First-principles data

clean β-Si₃N₄(101̄0) surface, surface N atom (bonded to 3 Si; 2.0 Å below the adsorbate-free surface's top heavy atom; N-Si 1.75 to 1.77 Å) beside intact adsorbed aniline, coverage 0.76 per nm²
functional: r²SCAN on r²SCAN+rVV10 geometries
remark: at best metastable, as a reacted form is lower; a bond of the surface opens
Bader charge of N (ground state): -2.31 e
Bader charge of N (with the core hole, counting its charge): -1.75 e

one Br atom on free-standing monolayer h-BN with a six-atom pore (one ring) whose 6 edge atoms are each terminated by one H, at the transition state for passing through
functional: r²SCAN+rVV10
distance from the sheet's mid-plane: 0.11 Å
Bader charge of Br: -0.52 e
magnetic moment in the PAW sphere of Br: 0.11 μB
shortest distance from the guest Br to the sheet's B: 2.07 Å
largest displacement of an atom of the sheet: 1.98 Å
deformation energy of the sheet: 2.61 eV

amorphous SiO2 with 4.1 OH per nm², band of the symmetric C-H stretch of CH3 bonded to C (one mode per cell) at the reacting site before the step O-H* + O-Ru(EtCp)* → (O)2Ru* + EtCpH (earlier: Ru(EtCp)(dmpd) binds at O-H and loses dmpd as Hdmpd; dmpd = 2,4-dimethylpentadienyl), 1.5 nm² cell
functional: rev-vdW-DF2
remark: such values missed their lab check in r2SCAN+rVV10; one small patch, and a learned potential made the glass
harmonic wavenumber: 2937 cm-1

ferroelectric orthorhombic hafnium dioxide, pair made of substitutional Zr on the Hf site and substitutional Si on the Hf site, charge +1, spin 1/2, about C1 symmetry, nucleus: Si with 6 O at 1.78 to 1.87 Å, part of the defect, 1.78 Å from the atom with the most spin
functional: HSE06
remark: the electron may be partly the host's own; the isotropic part lacks core polarization
principal ²⁹Si hyperfine value (smallest in size): 31.1 MHz
principal ²⁹Si hyperfine value (middle in size): 32.4 MHz
principal ²⁹Si hyperfine value (largest in size): 33.2 MHz

InGaZnO₄ with an amorphous structure, O atom (bonded to 1 In and 3 Zn; 2.86 Å from the defect) at an O vacancy holding one H (charge -1; as H on metal; the missing O was bonded to 1 Ga and 3 Zn; nearest metals Zn at 1.6 Å, Zn at 1.8 Å, Ga at 1.9 Å, Zn at 2.0 Å and In at 3.4 Å)
functional: r2SCAN
remark: not checked against measurements; a learned potential made the glass; metals trap two of the electrons, and in HSE06 such forms are almost never as stable as charge +1; without the cell's charged background, about 0.2 eV higher per unit of positive charge; with the core hole its sign may differ
initial-state O 1s binding-energy shift (relative to its element's mean in the defect-free film): 0.16 eV
initial-state O 1s binding-energy shift (relative to the same atom without the defect): 0.08 eV

(111) surface of germanium with every outermost atom terminated by a single hydrogen atom, etch step (*Ge)SiCl3 + HF(g) → *GeH + SiCl3F(g) (HF breaking the last Si-Ge back bond), 1.25 nm² cell
functional: r²SCAN+rVV10
length of the new Ge-H bond in the product: 1.54 Å

clean Mo(110), Cl atom (bonded to 3 Mo of the surface; one of 3 alike) of reacted NbCl5 (split into Cl2Nb (on Mo) and 3 × Cl (on Mo)), coverage 0.89 per nm²
functional: r²SCAN on r²SCAN+rVV10 geometries
remark: other products may be lower
Bader charge of Cl (ground state): -0.66 e
Bader charge of Cl (with the core hole, counting its charge): -0.13 e
adsorbate's gain of Bader electrons with the core hole (which overstates the charge transfer): 0.58
range of the initial-state Cl 2p3/2 shifts over the like atoms (highest less lowest): 0.16 eV

Pd2Si [P-62m], Ge on Pd's site, the lowest of the inequivalent sites, rich limits set by the pure elements or spontaneous vacancies, ignoring other compounds
functional: optB86b-vdW on r²SCAN geometries
remark: not checked against measurements
solution energy (Pd-rich, Ge from bulk Ge): 1.73 eV
solution energy (Si-rich, Ge from bulk Ge): 0.72 eV

the reaction CH3NCH* → CH2NCH* + H* on Si-terminated IrSi(011) (axes b < a < c) precovered with 7.6 Si per nm², 1.57 nm² cell
functional: rev-vdW-DF2
remark: this method missed its lab check on clean surfaces' barriers; the surface itself rearranges
activation barrier from the adsorbed reactant: 1.13 eV
reverse activation barrier from the separately adsorbed products: 0.76 eV
energy of the transition state less that on the clean surface, both relative to the gas: -1.00 eV

α-quartz GeO2 [P3121], Hf on Ge's site next to Si on Ge's site, charge 0, C1 symmetry, local vibrational mode: the highest of 9
functional: PBEsol at r²SCAN's lattice
remark: its lab check passed, but had no case like this; may lie within the host's longitudinal optical band
harmonic wavenumber: 1016 cm-1

amorphous mixed oxide of indium, gallium and zinc in the atomic proportions 3:2:1, O atom (bonded to 1 In and 2 Zn; 3.22 Å from the defect) at interstitial H (charge -1; as H on metal; nearest metals Ga at 1.7 Å, Zn at 1.7 Å, Ga at 2.4 Å, In at 2.9 Å and In at 2.9 Å)
functional: r2SCAN
remark: such values missed their lab check; a learned potential made the glass; usually not the lowest form at this charge
quadrupole coupling C_Q of ¹⁷O: 5.59 MHz
field-gradient asymmetry η: 0.56

amorphous Al₂O₃/amorphous SiO₂ heterostructure, O atom (bonded to 3 Al at 1.72 to 1.91 Å; 2.6 Å from the defect's centre; 5.3 Å into the amorphous Al2O3 from the interface) at an O vacancy (charge +2; 5.2 Å into the amorphous Al2O3 from the interface) in a stack
functional: PBEsol ΔSCF on HSE06 geometries
remark: atoms' shifts narrowly missed their lab check; one small model of the interface; includes a wider rearrangement of the stack
core-level O 1s binding-energy shift (relative to the same atom without the defect): 0.48 eV
initial-state part of the O 1s shift (relative to the same atom without the defect): 0.43 eV
final-state (screening) part of the O 1s shift (relative to the same atom without the defect): 0.05 eV